{"compound": "CdTe", "space_group": "F-43m, No. 216", "system": "Be substituting for Cd at an intrinsic stacking fault (ISF) on (111), q = 0", "method": "HSE06 on r2SCAN geometries", "remark": "not checked against measurements", "segregation energy at the site closest to the fault plane (negative = bound) [eV]": 0.019, "ΔE_seg (most favorable site near the fault, negative = segregation favored) [eV]": 0.000}
{"compound": "Ni-terminated δ-Ni2Si(100) with Ta substituted for one Si atom 3.1 Å below the surface", "system": "b < a < c setting", "method": "RPBE on rescaled rev-vdW-DF2 geometries", "remark": "the same calculation in rev-vdW-DF2 missed its lab check on pure metals; reference state: metastable, as a structure with a displaced host atom lies lower", "seg. energy (ref. like site at depth 3.5 Å, negative favors this site) [eV]": -0.04}
{"compound": "Cu", "space_group": "Fm-3m, No. 225", "system": "Mn substituting for Cu at an intrinsic stacking fault (ISF) on (111)", "method": "PBEsol on r2SCAN geometries", "remark": "not checked against measurements", "segregation energy at the site closest to the fault plane (negative = bound) [eV]": 0.003}
{"compound": "Si", "space_group": "Fd-3m, No. 227", "system": "Pb_Si at the ESF on the (111) plane, q = 0", "method": "HSE06 on r2SCAN geometries (VASP)", "remark": "not checked against measurements", "segregation energy at the site closest to the fault plane (negative = bound) [eV]": -0.004, "ΔE_seg (most favorable site near the fault, negative = segregation favored) [eV]": -0.068}